First-principles data

DFT (r2SCAN) run on S substituting for Cu at the Σ5 (310)[001] symmetric tilt grain boundary in θ-CuAl2, one solute atom per 0.91 nm² (remark: not checked against measurements; the solute relaxes over 1 Å off that site) finished: segregation energy from a substitutional site in bulk CuAl2 (negative if bound) (most stable site) = -0.69 eV
DFT (r2SCAN) run on Al substituting for Cu at the coincidence interface of Al-terminated θ-CuAl2(001) with O-terminated α-quartz SiO2(0001), substituting for Cu 2.2 Å from the interface plane, one antisite atom per 1.08 nm², matched at 3:5 surface cells, rotated by 15°, SiO2 strained by 3.5% and -0.4% (remark: not checked against measurements; an idealized interface, with no sites tried inside the SiO2; the partner has distorted) finished: segregation energy from a substitutional site in bulk CuAl2 (negative if bound) = 0.54 eV